DFT results

At the HSE level, V(O)–V(Ge) in alpha-quartz GeO₂ (P3₁21) (charge +1, spin 1/2, about C1 symmetry, nucleus: Ge with 4 O at 1.70 to 1.92 Å, part of the defect, 4.25 Å from the atom with the most spin) (remark: the isotropic part lacks core polarization) shows a principal HFCC A(⁷³Ge), smallest in magnitude of -0.04 MHz, a ⁷³Ge principal hyperfine coupling constant of intermediate magnitude of 0.07 MHz and a principal component of A(⁷³Ge) with the largest absolute value of 0.07 MHz.
According to HSE, Pt on Ge's site in diamond-cubic Ge (Fd-3m) (at the measured lattice, charge -1, spin 1/2, about Cs symmetry, nucleus: Ge with 1 Pt at 2.39 Å and 3 Ge at 2.44 to 2.49 Å, 2.39 Å from the atom with the most spin, mean of 2 alike) (remark: sensitive to the k-mesh; rough, as it's sensitive to the k-mesh; the isotropic part lacks core polarization) has a principal HFCC A(⁷³Ge), smallest in magnitude of -53.0 MHz, a ⁷³Ge principal hyperfine coupling constant of intermediate magnitude of -53.8 MHz and a principal component of A(⁷³Ge) with the largest absolute value of -69.5 MHz.